| Crystal | Functional | Remark | Ea (forward, from the last local minimum before the TS) [eV] | Ea,rev from the local minimum directly following the TS [eV] |
|---|---|---|---|---|
| reaction MoOCl4* + Si* → MoOCl3* + SiCl* on Mo5Si3(110) | non-spin-polarized r2SCAN+rVV10//rev-vdW-DF2 in VASP | the same calculation in rev-vdW-DF2 missed its lab check; these minima needn't be the lowest | 0.244 | 0.438 |
| the reaction CH3CHCH2* → CH2CHCH2* + H* on MnP-type RhSi(011) | non-spin-polarized r2SCAN+rVV10//rev-vdW-DF2 in VASP | the same calculation in rev-vdW-DF2 missed its lab check; these minima needn't be the lowest | 0.205 | 0.395 |
| Al(C₂H₅)F* → Al(C₂H₅)* + F* step on a RuAl(100) slab | non-spin-polarized r2SCAN+rVV10//rev-vdW-DF2 | the same calculation in rev-vdW-DF2 missed its lab check; these minima needn't be the lowest | 0.751 | 0.259 |
| reaction cyclo[C(CH2CH3)CH2CH2CH2CH2]* → cyclo[C(CH2CH3)CH2CH2CH2CH]* + H* on δ-Ni2Si(100) | non-spin-polarized r2SCAN+rVV10//rev-vdW-DF2 | the same calculation in rev-vdW-DF2 missed its lab check; these minima needn't be the lowest | 0.018 | 0.170 |
| reaction SiIN(CH3)2* → SiN(CH3)2* + I* on C49-TiSi2(021) | non-spin-polarized r2SCAN+rVV10//rev-vdW-DF2 in VASP | the same calculation in rev-vdW-DF2 missed its lab check; these minima needn't be the lowest | 0.158 | 0.462 |
| SiH₂CH₃* → CH₃* + SiH₂* on TiSi(210) | non-spin-polarized r2SCAN+rVV10//rev-vdW-DF2 in VASP | the same calculation in rev-vdW-DF2 missed its lab check; these minima needn't be the lowest | 1.025 | 0.325 |
| CH₃CH₂CH₂CH* → CH₃CH₂CH₂C* + H* step on a CoSi(100) slab | non-spin-polarized r2SCAN+rVV10//rev-vdW-DF2 in VASP | the same calculation in rev-vdW-DF2 missed its lab check; these minima needn't be the lowest | 0.205 | 0.243 |
| scission of surface-bound Si(CH₃)₃(OH) into surface-bound Si(CH₃)₂(OH) and CH₃ on Ru(0001) | non-spin-polarized r2SCAN+rVV10//rev-vdW-DF2 | the same calculation in rev-vdW-DF2 missed its lab check; these minima needn't be the lowest | 0.755 | 1.195 |
| reaction cyclo[CH(SiCl2)CHCHCHCH]* → cyclo[CH(SiCl)CHCHCHCH]* + Cl* on CoSi2(111) | non-spin-polarized r2SCAN+rVV10//rev-vdW-DF2 in VASP | the same calculation in rev-vdW-DF2 missed its lab check; these minima needn't be the lowest | 0.280 | 0.396 |
| reaction CH3C(CH2)CH3* → CH3C(CH2)CH2* + H* on CsCl-type RuSi(110) | non-spin-polarized r2SCAN+rVV10//rev-vdW-DF2 | the same calculation in rev-vdW-DF2 missed its lab check; these minima needn't be the lowest | 0.877 | 0.230 |
| reaction SiH3OC(CH3)(CHC(CH3)(O))* → SiH2OC(CH3)(CHC(CH3)(O))* + H* on NiSi(111) | non-spin-polarized r2SCAN+rVV10//rev-vdW-DF2 in VASP | the same calculation in rev-vdW-DF2 missed its lab check; these minima needn't be the lowest | 0.165 | 0.015 |
| the reaction CH3NC(CH3)NC* + O* → CH2NC(CH3)NC* + OH* on Rh(111) | non-spin-polarized r2SCAN+rVV10//rev-vdW-DF2 | the same calculation in rev-vdW-DF2 missed its lab check; these minima needn't be the lowest | 1.318 | 1.277 |
| CH₂C* → CH₂* + C* on Cu(111) | non-spin-polarized r2SCAN+rVV10//rev-vdW-DF2 | the same calculation in rev-vdW-DF2 missed its lab check; these minima needn't be the lowest | 2.496 | 0.306 |
| CH₂C* → CHC* + H* on W(110) | non-spin-polarized r2SCAN+rVV10//rev-vdW-DF2 in VASP | the same calculation in rev-vdW-DF2 missed its lab check; these minima needn't be the lowest | 0.107 | 1.374 |
| reaction SiHF3* → SiHF2* + F* on tetragonal MoSi2(112) | non-spin-polarized r2SCAN+rVV10//rev-vdW-DF2 | the same calculation in rev-vdW-DF2 missed its lab check; these minima needn't be the lowest | 0.756 | 0.879 |
| reaction cyclo[CH2CH2CH2CH2CH]* → cyclo[CH2CH2CH2CHCH]* + H* on ZrSi2(021) | non-spin-polarized r2SCAN+rVV10//rev-vdW-DF2 in VASP | the same calculation in rev-vdW-DF2 missed its lab check; these minima needn't be the lowest | 1.389 | 0.415 |